Simulation summary

Crystal, Case, Method, Remark, Result
amorphous InGaZnO4 with a low mass density of 5.53 g cm⁻³, "O atom (of a hydroxyl; neighbours Ga at 1.91 Å (which has 4 O), Zn at 2.01 Å (4 O), In at 2.41 Å (6 O); H at 0.996 Å; 1.0 Å from the defect) at interstitial H (charge +1; as a hydroxyl; nearest metals Zn at 2.4 Å, Ga at 2.5 Å, Ga at 2.5 Å, In at 2.6 Å and In at 3.0 Å), broadened by 1 eV, energy scale aligned to the experimental peak of ZnO", r²SCAN with half a core hole, not checked against measurements; a learned potential made the glass, O K-edge XAS peak cross-section (1st of 3 peaks) 0.60 Mb; O K-edge absorption cross section at the 2nd of 3 peaks 1.33 Mb; oxygen K-edge X-ray absorption cross section at peak 3 of 3 1.33 Mb
amorphous In-Ga-Zn oxide (In:Ga:Zn = 4:2:3), "mean spectrum of 8 random O atoms, defect-free, quenched sample 1, 1 eV broadening, energy scale calibrated to ZnO's measured peak", r²SCAN with half a core hole, not checked against measurements; a learned potential made the glass, O K-edge XAS peak cross-section (1st of 2 peaks) 0.97 Mb; O K-edge absorption cross section at the 2nd of 2 peaks 0.82 Mb
amorphous In-Ga-Zn oxide (In:Ga:Zn = 1:2:1), "O atom (neighbours Ga at 1.86 Å (which has 3 O), Ga at 1.89 Å (5 O), Zn at 1.93 Å (4 O); 2.48 Å from the defect) at an O vacancy (charge 0; the missing O was bonded to 2 Ga and 1 Zn; nearest metals Ga at 1.5 Å, Ga at 1.6 Å, Zn at 2.1 Å, Zn at 3.4 Å and Ga at 3.5 Å), 1 eV broadening, energy scale calibrated to ZnO's measured peak", LAK with a full core hole on r²SCAN geometries, not checked against measurements; a learned potential made the glass, O K-edge XAS peak cross-section (1st of 3 peaks) 0.93 Mb; O K-edge absorption cross section at the 2nd of 3 peaks 0.82 Mb; oxygen K-edge X-ray absorption cross section at peak 3 of 3 0.54 Mb
"amorphous multicomponent oxide with In, Ga and Zn cations in a mole ratio of 1:1:4", "O atom (of a hydroxyl; neighbours Ga at 1.99 Å (which has 5 O), Zn at 2.01 Å (4 O), Zn at 2.18 Å (5 O); H at 0.979 Å; 0.98 Å from the defect) at interstitial H (charge +1; as a hydroxyl; nearest metals Zn at 2.4 Å, Ga at 2.5 Å, Zn at 2.7 Å, Zn at 2.7 Å and Zn at 2.7 Å), broadened by 1 eV, energy scale aligned to the experimental peak of ZnO", LAK with a full core hole on r²SCAN geometries, not checked against measurements; a learned potential made the glass; includes a lasting rearrangement of the glass, O K-edge XAS peak cross-section (1st of 2 peaks) 1.11 Mb; O K-edge absorption cross section at the 2nd of 2 peaks 1.22 Mb
Ga2O3 (amorphous), "O atom (neighbours Ga at 1.85 Å (which has 5 O), Ga at 1.94 Å (5 O), Ga at 2.00 Å (5 O)), quenched structure 3, no defects, broadening of 1 eV, energy axis shifted so the ZnO peak matches experiment", r²SCAN with half a core hole, not checked against measurements; a learned potential made the glass, O K-edge XAS peak cross-section (1st of 2 peaks) 1.25 Mb; O K-edge absorption cross section at the 2nd of 2 peaks 1.16 Mb
"amorphous multicomponent oxide with In, Ga and Zn cations in a mole ratio of 2:1:1", "O atom (neighbours Ga at 1.81 Å (which has 4 O), Zn at 1.93 Å (4 O), In at 2.12 Å (6 O)), defect-free cell from quench 4, reconstructed into a lower-energy geometry, 1 eV spectral smearing, energy scale anchored to the experimental peak of ZnO", LAK with a full core hole on r²SCAN geometries, not checked against measurements; a learned potential made the glass, O K-edge XAS peak cross-section (1st of 3 peaks) 1.03 Mb; O K-edge absorption cross section at the 2nd of 3 peaks 0.63 Mb; oxygen K-edge X-ray absorption cross section at peak 3 of 3 0.39 Mb
amorphous In-Ga-Zn oxide (In:Ga:Zn = 1:1:2), "O atom (neighbours Zn at 1.94 Å (which has 4 O), Ga at 1.98 Å (4 O), In at 2.24 Å (5 O), In at 2.32 Å (6 O); 2.32 Å from the defect) at an O vacancy (charge +2; the missing O was bonded to 2 Ga and 1 Zn; nearest metals Ga at 2.1 Å, Zn at 2.4 Å, Zn at 3.1 Å, Ga at 3.2 Å and Zn at 3.5 Å), 1 eV broadening, energy scale calibrated to ZnO's measured peak", r²SCAN with half a core hole, not checked against measurements; a learned potential made the glass, O K-edge XAS peak cross-section (1st of 2 peaks) 1.73 Mb; O K-edge absorption cross section at the 2nd of 2 peaks 0.75 Mb
"amorphous multicomponent oxide with In, Ga and Zn cations in a mole ratio of 3:1:2", "O atom (neighbours Zn at 1.98 Å (which has 4 O), In at 2.14 Å (6 O), In at 2.23 Å (6 O), In at 2.24 Å (6 O)), quenched structure 2, no defects, broadening of 1 eV, energy axis shifted so the ZnO peak matches experiment", r²SCAN with a full core hole, not checked against measurements; a learned potential made the glass, O K-edge XAS peak cross-section (1st of 4 peaks) 1.04 Mb; O K-edge absorption cross section at the 2nd of 4 peaks 0.74 Mb; oxygen K-edge X-ray absorption cross section at peak 3 of 4 0.64 Mb; absolute height of the 4th of 4 oxygen K-edge XAS peaks 0.36 Mb